crystal & space group & case & functional & remark & result \\
\hline
Sc adatom on Al-terminated L12 Al3Sc(110) & - & bulk-truncated surface, most stable termination & RPBE & the same calculation in r2SCAN missed its lab check on pure metals' adatoms; its lowest form is Sc on Al's site plus Al adatom; uses lower magnetic states in which it wasn't relaxed & migration barrier (along [001]) 0.87 eV; activation energy of diffusion, formation plus migration (along [001], stoichiometric crystal at 300 °C) 1.55 eV; saddle-point energy relative to the unreconstructed defect (along [001]) 0.87 eV; migration barrier (across [001]) 0.94 eV; activation energy of diffusion, formation plus migration (across [001], stoichiometric crystal at 300 °C) 1.62 eV; saddle-point energy relative to the unreconstructed defect (across [001]) 0.94 eV \\
Cu & Fm-3m & Au migration by the vacancy mechanism, path: the lowest for long-range travel, on Cu's site, paired with a vacancy of Cu & r2SCAN & - & migration barrier 0.80 eV \\
isolated Al adatom on an (100)-oriented fcc Al surface & - & surface reconstruction not considered & r2SCAN & this method missed its lab check & migration barrier 0.32 eV; activation energy of diffusion, formation plus migration 0.80 eV \\
Al$_{3}$Ni$_{5}$ & Cmmm, #65 & Ni_Al-V_Al pair, with lattice parameters ordered a < b & r2SCAN & this method missed its lab check on diffusion in compounds; a lower form of the defect may exist & migration barrier (along c) 1.57 eV; activation energy of diffusion, formation plus migration (along c, stoichiometric crystal at 300 °C) 3.60 eV \\
4H-carborundum & - & aluminum interstitial migration, path: the lowest for long-range travel within one plane, charge +3 & r2SCAN & not checked against measurements & migration barrier 2.46 eV; migration volume (positive if pressure raises the barrier) 1.4 Å³; slope of the migration barrier with tensile biaxial strain in the (001) plane 70 meV/%; slope of the migration barrier with tensile strain under uniaxial stress along [100] (minimum over orientations) -3 meV/%; slope of the migration barrier with tensile strain under uniaxial stress along [100] (maximum over orientations) 63 meV/% \\
HfB$_{2}$ (hafnium diboride) & P6/mmm, #191 & copper diffusion by exchange with a vacancy, substitutional on the Hf site, paired with V_Hf & PBEsol on r2SCAN geometries & not checked against measurements; an upper bound; activation energies built on it missed their lab check & migration barrier (within the (001) plane) 4.61 eV; upper bound on the migration barrier (in all three dimensions) 8.83 eV; top of the highest hop in which the guest moves (above the lowest guest-vacancy pair) 0.19 eV \\
the Mo vacancy on bcc Mo(310) & - & ideal cut & RPBE & the same calculation in r2SCAN missed its lab check on pure metals' adatoms & migration barrier (along [001]) 1.62 eV; activation energy of diffusion, formation plus migration (along [001]) 1.92 eV; migration barrier (across [001]) 2.04 eV; activation energy of diffusion, formation plus migration (across [001]) 2.34 eV \\
zirconium vacancy on the Si/Zr-terminated (111) face of ZrSi in the CrB structure & - & bulk-truncated surface, most stable termination & r2SCAN & this method missed its lab check on pure metals' adatoms; the path runs obliquely to this direction & migration barrier (along [1-10]) 2.66 eV; activation energy of diffusion, formation plus migration (along [1-10], stoichiometric crystal at 300 °C) 3.91 eV; migration barrier (across [1-10]) 2.66 eV; activation energy of diffusion, formation plus migration (across [1-10], stoichiometric crystal at 300 °C) 3.91 eV \\
W$_{5}$Si$_{3}$ (pentatungsten trisilicide) & I4/mcm, #140 & W_Si-V_Si pair & PBEsol & the same calculation in r2SCAN missed its lab check on diffusion in compounds; a lower path may exist & migration barrier (in the basal plane) 5.28 eV; activation energy of diffusion, formation plus migration (in the basal plane, stoichiometric crystal at 300 °C) 6.75 eV; migration barrier (along c) 3.52 eV; activation energy of diffusion, formation plus migration (along c, stoichiometric crystal at 300 °C) 4.98 eV; migration barrier counted from the lowest metastable state on its path (along c) 2.60 eV \\
NiAl$_{3}$ & Pnma, #62 & V$_\text{Ni}$ center & PBEsol & the same calculation in r2SCAN missed its lab check on diffusion in compounds; a lower path may exist & migration barrier (along a) 2.62 eV; activation energy of diffusion, formation plus migration (along a, stoichiometric crystal at 300 °C) 3.68 eV; migration barrier (along c) 2.62 eV; activation energy of diffusion, formation plus migration (along c, stoichiometric crystal at 300 °C) 3.68 eV \\
MnP-type NiSi & Pnma & F migration by the interstitial mechanism, path: the lowest for long-range travel along one line & PBEsol & not checked against measurements & migration barrier 0.46 eV \\
Cu adatom on Al/Cu-terminated D513 Cu2Al3(11-20) & - & surface reconstruction not considered & PBEsol & the same calculation in r2SCAN missed its lab check on pure metals' adatoms; this ideal face wouldn't be stable in equilibrium; the path runs obliquely to this direction & migration barrier (along [001]) 1.65 eV; migration barrier (across [001]) 1.65 eV \\
WSi2 & I4/mmm & In migration by the interstitial mechanism & r2SCAN & not checked against measurements; a lower, disordered structure isn't counted & migration barrier (within the (001) plane) 2.06 eV; upper bound on the migration barrier (in all three dimensions) 3.72 eV \\
Mo$_{5}$Si$_{3}$ (pentamolybdenum trisilicide) & I4/mcm, #140 & Mo$_\text{i}$ center & PBEsol & the same calculation in r2SCAN missed its lab check on diffusion in compounds; its lowest form is Mo on Si's site plus Si interstitial & migration barrier (in the basal plane) 1.24 eV; activation energy of diffusion, formation plus migration (in the basal plane, stoichiometric crystal at 300 °C) 6.83 eV; saddle-point energy relative to the unreconstructed defect (in the basal plane) 0.64 eV; migration barrier (along c) 1.43 eV; activation energy of diffusion, formation plus migration (along c, stoichiometric crystal at 300 °C) 7.02 eV; migration barrier counted from the lowest metastable state on its path (along c) 0.83 eV \\
Si vacancy on the Si-terminated (110) surface of CrB-type ScSi & - & bulk-truncated surface, most stable termination & RPBE & the same calculation in r2SCAN missed its lab check on pure metals' adatoms; a lower path may exist; uses lower magnetic states in which it wasn't relaxed; this ideal face wouldn't be stable in equilibrium & migration barrier (across [001]) 1.98 eV; activation energy of diffusion, formation plus migration (across [001], stoichiometric crystal at 300 °C) 2.26 eV \\
HfO$_{2}$ (hafnium(IV) oxide) & Pca2$_{1}$, #29 & ruthenium interstitial migration, path: the lowest for long-range travel along one line, charge +2 & r2SCAN & not checked against measurements & migration barrier 3.56 eV \\
W$_{2}$C (tungsten hemicarbide) & P-31m, #162 & molybdenum diffusion by exchange with a vacancy, substitutional on the W site, paired with V_W & HSE06 on r2SCAN geometries & not checked against measurements; a hybrid on so coarse a k-mesh is unreliable in a metal; activation energies built on it missed their lab check & migration barrier (along [001]) 2.91 eV \\
AlTiN$_{2}$ & I4$_{1}$/amd, #141 & tin interstitial migration, atomically ordered alloy & optB86b-vdW on r2SCAN geometries & not checked against measurements; a lower, disordered structure isn't counted & migration barrier (in all three dimensions) 1.63 eV; solution energy at the highest saddle (against bulk Sn) 15.63 eV; energy of the true interstitial above the lowest form, where it takes a host atom's site 0.91 eV; migration barrier as a true interstitial, never resting on a host atom's site 1.04 eV \\
alpha-quartz silicon(IV) oxide & P3$_{2}$21, #154 & gold interstitial migration, path: the lowest for long-range travel along one line, charge +1 & PBEsol & not checked against measurements & migration barrier 0.26 eV \\
NbC (columbium carbide) & Fm-3m, #225 & aluminum interstitial migration & RPBE on r2SCAN geometries & not checked against measurements; the ideal crystal is unstable in this method & migration barrier (in all three dimensions) 2.34 eV; solution energy at the highest saddle (against bulk Al) 9.08 eV \\
diffusion of the interstitial O along the Σ3 (111)[1-10] symmetric tilt grain boundary in CsCl-type NiAl & - & - & PBEsol & not checked against measurements & migration barrier (along [1-10]) 1.01 eV; migration barrier (along [11-2]) 1.01 eV; migration barrier in the easiest direction minus the bulk's 0.85 eV; migration barrier in the easiest direction minus the bulk's, plus the segregation energy -0.47 eV \\
ruthenium adatom on the mixed aluminum–ruthenium termination of Os$_{2}$Al$_{3}$-type Ru$_{2}$Al$_{3}$(110) & - & surface reconstruction not considered & PBEsol & the same calculation in r2SCAN missed its lab check on pure metals' adatoms; its lowest form is Ru on Al's site plus Al adatom; this ideal face wouldn't be stable in equilibrium; uses lower magnetic states in which it wasn't relaxed & migration barrier (along [-110]) 1.44 eV; activation energy of diffusion, formation plus migration (along [-110], stoichiometric crystal at 300 °C) 2.81 eV; migration barrier counted from the lowest metastable state on its path (along [-110]) 0.50 eV; saddle-point energy relative to the unreconstructed defect (along [-110]) 0.60 eV; migration barrier (across [-110]) 1.68 eV; activation energy of diffusion, formation plus migration (across [-110], stoichiometric crystal at 300 °C) 3.05 eV \\
c-elemental silicon & - & tantalum interstitial migration, path: the lowest for long-range travel, charge 0 & PBEsol & a change of spin could lower the barrier & migration barrier 2.67 eV \\
Ru (elemental ruthenium) & P6$_{3}$/mmc, #194 & cobalt diffusion by exchange with a vacancy, substitutional on the Ru site, paired with V_Ru & optB86b-vdW on r2SCAN geometries & not checked against measurements & migration barrier (in all three dimensions) 2.03 eV; top of the highest hop in which the guest moves (above the lowest guest-vacancy pair) 1.79 eV; solute-vacancy binding energy (positive if they attract) 0.11 eV \\